the study of adsorption in HSE06+D4 (starting from r2SCAN+rVV10's structures) predicts that the (10$\bar{1}$4) surface of NaBiSe$_{2}$ (R$\bar{3}$m) has an adsorption energy of CO by HSE06+D4 of -0.25 eV. r²SCAN gives the (010) surface of Ta$_{4}$Ga$_{2}$N (Pbam) a work function of 4.17 eV. r²SCAN gives ScTe (Fm$\bar{3}$m) a density of 5.62 g/cm³, an energy above competing phases of 78 meV/atom, a cohesive energy of 4.41 eV/atom and a states at Fermi level of 0.75 per eV per atom. Experimentally, ScTe (hexagonal, P63/mmc) has a density of 5.65 g/cm³ (298 K). r²SCAN predicts that the (11$\bar{2}$3) surface of Zr$_{6}$N (P$\bar{3}$m1) has a work function of 3.21 eV. r2SCAN+U (on a learned potential's structures, which DFT didn't relax again where its forces were small, with any size correction from that potential's own relaxations) predicts that LiNbO3-type MgTiO$_{3}$ (R3c) has a migration barrier for interstitial Cu along the easiest path of 0.666 eV. r2SCAN+rVV10 gives La$_{5}$InTe$_{4}$ (I4/m) an elongation of the equilibrium shape of 1.02, a flatness of the equilibrium shape of 1, a mean surface energy of the equilibrium shape of 0.66 J/m², a formation energy of a 5 nm particle of -1.410 eV per atom and a sphericity of the equilibrium shape of 0.83. r²SCAN predicts that Ruddlesden–Popper Sr$_{3}$Ru$_{2}$O$_{7}$ (Ccce) has an energy of formation of -2.23 eV per atom. the study of doping limits (r2SCAN+rVV10, against HSE06's band edges) gives chalcopyrite AgGaTe$_{2}$ a n-type doping limit below the conduction-band bottom of 0.53 eV, a p-type doping limit above the valence-band top of -0.29 eV and a higher doping limit of 0.53 eV. r2SCAN+rVV10 gives Ca$_{5}$ZnO$_{6}$ (C2/m) a net moment of 0.00 μB per atom. r²SCAN gives the (011) surface of post-perovskite CaIrO$_{3}$ a surface energy of 1.31 J/m². r2SCAN+rVV10 gives the (11-3) surface of Ag2SnTe3 (Cc) a surface energy of 0.46 J/m². the study of a defect (r2SCAN, against HSE06's band edges, with one trapped carrier's self-interaction removed) gives a Ca$_{\mathrm{La}}$ center in La$_{2}$MgO$_{4}$ (Cmce) a dopant's formation energy in mid-gap of -0.02 eV. r²SCAN gives the (100) surface of RhPSe (P2$_{1}$3) a surface energy of 1.18 J/m². a fit to the RPA's screening (on r2SCAN's bands) gives ordered LiTe$_{0.5}$S$_{1.5}$ (P2$_{1}$/c) an inverse range of the screening of 1.20 Å⁻¹. r²SCAN gives the (11$\bar{2}$0) surface of ordered Ga$_{0.5}$Al$_{0.5}$As$_{0.5}$P$_{0.5}$ (R3m) an ionization potential of 5.56 eV. r²SCAN gives SrAg$_{2}$Au$_{4}$ (I4/mmm) an energy of formation of -0.39 eV per atom. r²SCAN predicts that a He$_{\mathrm{i}}$ center in Hf$_{2}$S (P6$_{3}$/mmc) has a change of the cell's net moment with one He atom added of 0.00 μB. r2SCAN+rVV10 predicts that TiV2O4 (Cmmm) has a volume of 10.5 Å³ per atom. r2SCAN+D4 gives a neutral Se vacancy in TbBiSe3 (R3m) (remark: 4f moments left out) a change of the net moment by a vacancy of 0.00 μB. r²SCAN gives CuMg2GaS4 (Pmn21) (elements: metals) an energy of the cheapest swap of two unlike atoms of 0.23 eV. r2SCAN, against HSE06's band edges gives a P$_{\mathrm{i}}$ center in Ca$_{4}$GeN$_{4}$ (P2$_{1}$/c) a defect's donor level, below the conduction-band bottom of 1.14 eV, a defect's acceptor level, above the valence-band top of 1.46 eV and a defect's deepest level, from the nearer band edge of 1.14 eV. r²SCAN gives the (10$\bar{1}$0) surface of nickeline (NiAs) (P6$_{3}$/mmc) (non-spin-polarized) a work function of 4.93 eV. r²SCAN gives Ca$_{2}$Cu$_{17}$ (R$\bar{3}$m) a computed band gap of 0.00 eV. r2SCAN+rVV10 predicts that Zn$_{2}$BeO$_{3}$ (Imm2) has a density of 5.27 g/cm³, an energy above competing phases of 59 meV/atom and a cohesive energy of 4.67 eV/atom.